With DFT-PBEsol, we obtain for trigonal barium strontium arsenide (BaSr2As2) in #164 a heat of formation of -1.11 eV/atom.

Calculations on trigonal Mg-Ir-Zn-Ga compound MgIr2ZnGa2 in #164 with PET-MAD-S 1.6 (machine-learned potential) yield a heat of formation of -0.43 eV/atom.

Calculations on tetragonal lithium barium copper oxide (LiBa2CuO4) in #123 with DFT-HSE06 yield a heat of formation of -1.82 eV/atom.

Calculations on monoclinic As2GaIn3N2 in #8 with DFT-HSE06 yield a heat of formation of -0.05 eV/atom.

With DFT-r2SCAN, we obtain for rhombohedral tungsten molybdenum tin germanide (W3Mo3SnGe) in #146 a heat of formation of 0.13 eV/atom.

Calculations on RbLi2Bi in Pmmn with SevenNet-0 (machine-learned potential) yield a heat of formation of -0.47 eV/atom.

Calculations on monoclinic magnesium metaborate in #15 with vdW-DF2 yield a heat of formation of -2.77 eV/atom.

With DFT (LDA), we obtain for tetragonal magnesium zinc oxide (MgZn4O5) in #119 a heat of formation of -1.97 eV/atom.

Calculations on rhombohedral Sr-Ba-Zn-Ga compound SrBa2Zn2Ga2 in #166 with DFT-r2SCAN yield a heat of formation of -0.37 eV/atom.

With DFT-r2SCAN, we obtain for cubic Mg-Y-Ag compound Mg2YAg in #216 a heat of formation of -0.20 eV/atom.

With RPA@r²SCAN, we obtain for AgH2N in P-421m a heat of formation of 0.29 eV/atom.

Calculations on tetragonal Mg-Ta-Cu compound MgTaCu2 in #123 with MACE-MPA-0 (machine-learned potential) yield a heat of formation of 0.03 eV/atom.

With DFT-r2SCAN, we obtain for orthorhombic magnesium zinc thorium nitride (MgZnTh2N4) in #25 a heat of formation of -1.23 eV/atom.

With DFT (LDA), we obtain for rhombohedral La-Cu compound LaCu3 in #166 a heat of formation of -0.11 eV/atom.

Calculations on defect chalcopyrite cadmium selenogallate with DFT (LDA) yield a heat of formation of -0.59 eV/atom.

With BLYP, we obtain for monoclinic AcK2SbTe4 in #10 a heat of formation of -1.08 eV/atom.

Calculations on tetragonal zinc thallium sulfide (Zn5Tl2S8) in #119 with PET-OMat-S (machine-learned potential) yield a heat of formation of -0.55 eV/atom.

Calculations on SrNiH6 in R-3m with MACE-MPA-0 (machine-learned potential) yield a heat of formation of -0.30 eV/atom.

Calculations on tetragonal Hf-Mn compound Hf4Mn in #87 with DFT-r2SCAN yield a heat of formation of 0.02 eV/atom.

With DFT-r2SCAN, we obtain for monoclinic zirconium tin selenide (ZrSnSe4) in #10 (remark: doubtful: it includes the strain energy of another functional's geometry) a heat of formation of -0.94 eV/atom.

Calculations on hexagonal STeW in #187 with rVV10 yield a heat of formation of -0.35 eV/atom.

With DFT-PBEsol, we obtain for tetragonal P2PbSi in #122 a heat of formation of -0.03 eV/atom.

With LDA+SOC, we obtain for monoclinic BrIIn2S2 in #8 (remark: doubtful: it includes the strain energy of another functional's geometry) a heat of formation of -0.76 eV/atom.

Calculations on hexagonal lithium tin phosphide (LiSnP) in #186 with LAK (remark: doubtful: it includes the strain energy of another functional's geometry) yield a heat of formation of 0.04 eV/atom.

With SevenNet-l3i5 (machine-learned potential), we obtain for Ti5TaAl2C4 in P3m1 a heat of formation of -0.82 eV/atom.

With DFT-HSE06, we obtain for tetragonal Ti-Zn-Sn compound Ti2ZnSn in #123 a heat of formation of -0.17 eV/atom.

Calculations on rhombohedral magnesium mercury telluride (MgHg6Te7) in #160 with rev-vdW-DF2 (remark: doubtful: it includes the strain energy of another functional's geometry) yield a heat of formation of -0.19 eV/atom.

Calculations on trigonal AsBaHZn in #156 with DFT (LDA) (remark: doubtful: it includes the strain energy of another functional's geometry) yield a heat of formation of -0.77 eV/atom.

With DFT-HSE06, we obtain for tetragonal scandium zirconium vanadium phosphide (ScZrV2P2) in #107 a heat of formation of -1.29 eV/atom.

Calculations on orthorhombic AgH2I4Rb in #23 with r²SCAN+D3(BJ) yield a heat of formation of -0.68 eV/atom.

With SCAN+rVV10, we obtain for orthorhombic potassium lithium titanium telluride (K2Li2TiTe4) in #21 a heat of formation of -1.07 eV/atom.

Calculations on tetragonal hafnium zirconium tantalum germanide (HfZrTa2Ge2) in #107 with r²SCAN+SOC yield a heat of formation of -0.67 eV/atom.